Simulation summary

BaSrCd4In2Ga2 [#38] was studied in DFT (r2SCAN), where its density of states N(E) averaged over approximately EF ± 0.2 eV equals 0.383 states/eV per atom.
CdN6 [#5] (+1.2% uniaxial strain parallel to [100]) was studied in DFT (r2SCAN), where its unit-cell edge length a equals 14.10 Å, its lattice parameter b equals 5.416 Å, its c lattice constant equals 5.439 Å, its density ρ equals 3.227 g/cc, its average nearest-neighbor distance equals 1.317 Å and its distance from nitrogen to the closest atom in its first coordination shell equals 1.145 Å. When unstrained CdN6 (phase not stated) is measured, the density is 3.24 g/cm³ (orthorhombic).
Na2YAgBr6 [#146] was studied in DFT (r2SCAN), where its calculated electronic band gap equals 3.78 eV.
In2SbS [#123] was studied in hybrid DFT (HSE06), where its mean atomic volume equals 25.2 Å^3/atom.
BaSrTe2O8 [#148] was studied in DFT (r2SCAN), where its average high-frequency dielectric constant equals 3.096, its polarization-averaged long-wavelength refractive index equals 1.760 and its ne − no equals -0.050.
mercuric cyanamide (HgCN2) [#14] was studied in DD-RSH-CAM, where its calculated electronic band gap equals 4.01 eV.
Within MACE-MPA-0 (machine-learned potential), Ca2AuAl7 [#115] is found to have a Voigt–Reuss–Hill shear modulus of 27.81 GPa, a Hill Young's modulus EH of 72.46 GPa, an elastic tensor component C11 of 88.92 GPa, an elastic tensor component C12 of 33.34 GPa, an elastic tensor component C13 of 49.84 GPa and an elastic tensor component C33 of 122.6 GPa.
MgHgSi2P4 [#82] was studied in DFT (r2SCAN), where its effective mass of electrons equals 0.27 m_e.
Ca4Si2Se7S [#6] was studied in hybrid DFT (HSE06), where its calculated electronic band gap equals 3.35 eV.
Ca2Rh3Li [R-3m] was studied in PBEsol+SOC, where its magnetic moment per atom equals 0.10 μ_B/atom.
Within hybrid DFT (HSE06), PbSnS3 [#12] (at the lattice parameters of BaSnS3) is found to have a calculated electronic band gap of 1.34 eV. Experiment gives unstrained PbSnS3 (orthorhombic, Pnma) a band gap of 1.05 eV.
VWRhPt [#47] ([100]–[001] shear strain: +1.5%) was studied in GAM, where its density of states N(E) averaged over approximately EF ± 0.2 eV equals 0.590 states/eV per atom, its ⟨vF⟩ equals 5.237 10⁵ m/s, its strain energy per atom equals 2.115 meV atom⁻¹ and its stress in shear equals 3.109 GPa.
In7Sn2 [P-31m] was studied in hybrid DFT (HSE06), where its bulk modulus K equals 43 GPa.
NaLi2SeCl [#107] was studied in DFT-PBEsol (remark: doubtful: the cell is unstable against strain in DFT), where its elastic tensor component C11 equals 47.87 GPa, its elastic tensor component C12 equals 0.55 GPa, its elastic tensor component C13 equals -0.39 GPa, its elastic tensor component C33 equals 11.55 GPa and its elastic tensor component C44 equals -6.64 GPa.
CuAuTe2 [#156] was studied in SevenNet-l3i5 (machine-learned potential), where its mean atomic volume equals 27.3 Å^3/atom.
Ti4PdAg3 [#123] was studied in MS2, where its density of states N(E) averaged over approximately EF ± 0.2 eV equals 1.232 states/eV per atom.